We ran LDA on FeY$_2$C (Immm) (magnetic moments reversed on every other (001) plane) (remark: doubtful: it includes the strain energy of another functional's geometry) and found that its energy difference E − E(FM start) is -3.32 meV per Fe atom.

When ZnPt$_5$Fe$_2$ (I4/mmm) (treated as non-magnetic) is calculated with WC (remark: doubtful: it includes the strain energy of another functional's geometry), the energy difference E − E(FM start) is 546.3 meV per Fe atom.

We ran LDA on Al$_5$Fe (P$\bar{6}$2m) (magnetic moments reversed on every other (0001) plane) (remark: doubtful: it includes the strain energy of another functional's geometry) and found that its energy difference E − E(FM start) is -1.10 meV per Fe atom.

When FeBaSbO$_6$ (P312) (magnetic moments reversed on every other (0001) plane) is calculated with OFR2 (remark: doubtful: it includes the strain energy of another functional's geometry), the energy difference E − E(FM start) is -1.70 meV per Fe atom.

When Fe$_2$LaBaO$_5$ (P4/mmm) (treated as non-magnetic) is calculated with MS-B86bl (remark: doubtful: it includes the strain energy of another functional's geometry), the energy difference E − E(FM start) is 859.9 meV per Fe atom.

When GaAl$_3$Fe$_{12}$ (Imm2) (magnetic moments reversed on every other (010) plane) is calculated with r²SCAN (remark: doubtful: it includes the strain energy of another functional's geometry), the energy difference E − E(FM start) is 303.1 meV per Fe atom.

When Pt$_5$Fe (Cmmm) (magnetic moments reversed on every other (110) plane) is calculated with r²SCAN (remark: doubtful: it includes the strain energy of another functional's geometry), the energy difference E − E(FM start) is 49.36 meV per Fe atom.

When iron antimonate (FeSbO$_4$) (I4$_1$md) (treated as non-magnetic) is calculated with SCAN (remark: doubtful: it includes the strain energy of another functional's geometry), the energy difference E − E(FM start) is 361.3 meV per Fe atom.

When Ba2FeF6 (I4/mmm) (no spin) is calculated with r2SCAN-L (remark: doubtful: it includes the strain energy of another functional's geometry), the energy difference E − E(FM start) is 1053 meV per Fe atom.

When NbFeF$_6$ (Fm$\bar{3}$m) (treated as non-magnetic) is calculated with vdW-DF2 (remark: doubtful: it includes the strain energy of another functional's geometry), the energy difference E − E(FM start) is 1956 meV per Fe atom.

When FeLa$_2$BaS$_5$ (I4/mcm) (magnetic moments reversed on every other (101) plane) is calculated with vdW-DF (remark: doubtful: it includes the strain energy of another functional's geometry), the energy difference E − E(FM start) is 113.2 meV per Fe atom.

When AuPd$_3$Fe$_2$ (P4/mmm) (magnetic moments reversed on every other (110) plane) is calculated with OFR2 (remark: doubtful: it includes the strain energy of another functional's geometry), the energy difference E − E(FM start) is 147.8 meV per Fe atom.

We ran HSE on FeNb$_2$Ta$_3$ (Cmmm) (magnetic moments reversed on every other (110) plane) (remark: doubtful: it includes the strain energy of another functional's geometry) and found that its energy difference E − E(FM start) is -64.04 meV per Fe atom.

We ran MS2 on rubidium ferrate (Rb$_2$FeO$_4$) (Cmcm) (magnetic moments reversed on every other (001) plane) (remark: doubtful: it includes the strain energy of another functional's geometry) and found that its energy difference E − E(FM start) is -1.79 meV per Fe atom.